DFT results

[GGA-PBEsol] ZrTi3O8 (C222), +3% uniaxial strain along [001]: d_max from Zr to its first coordination shell = 2.103 Å, average transverse strain = -1.259 %
[HSE06@PBE] GaTe, 2D sheet: calculated minimum vertical band gap = 2.290 eV
[DFT-LDA] hexagonal AgInSn2 (P-6m2), uniaxial strain ∥ [11-20]: -1% (remark: doubtful): electronic DOS in a window of about ±0.2 eV centered on the Fermi energy = 0.419 states/eV per atom, elastic strain energy = 0.118 meV per atom
[LAK] orthorhombic Hg3AsBi (Cmme): electronic DOS in a window of about ±0.2 eV centered on the Fermi energy = 0.311 states/eV per atom
[GGA-PBEsol] orthorhombic In3CuSn2 (Immm), keeping the Ag3CuSn2 lattice: electronic DOS in a window of about ±0.2 eV centered on the Fermi energy = 0.378 states/eV per atom
[RPBE+D3] hexagonal AlP (P6_3mc), keeping the AlAs lattice: lowest Γ-point phonon frequency excluding acoustic modes (imaginary reported as negative) = 116.5 cm-1
[r²SCAN] orthorhombic CaEuAl8 (Cmmm) (remark: doubtful): electronic DOS in a window of about ±0.2 eV centered on the Fermi energy = 0.293 states/eV per atom, spin polarization P close to the Fermi level = 16.84 %
[GGA-PBEsol] monoclinic ordered Hf0.25Zr0.75O2 (C2/c): atomic volume = 11.0 Å³ per atom